a single Pt adatom on Si(111), with one F on each top Si atom by GGA-PBEsol (remark: the same calculation in r2SCAN+rVV10 missed its lab check on metal adatoms; the adatom is metastable, as it's lower once it enters or rearranges the surface; it lies within the top layers, so is no ordinary adatom; an idealized termination) → adsorption energy referenced to the isolated gas-phase atom (negative if bound) -5.603 eV
a single W adatom on Cu(110) under 1.5% of biaxial tension by GGA-PBEsol (remark: the same calculation in r2SCAN+rVV10 missed its lab check on metal adatoms; the adatom is metastable, as it's lower once it enters or rearranges the surface; functionals disagree on its spin) → adsorption energy referenced to the isolated gas-phase atom (negative if bound) -4.853 eV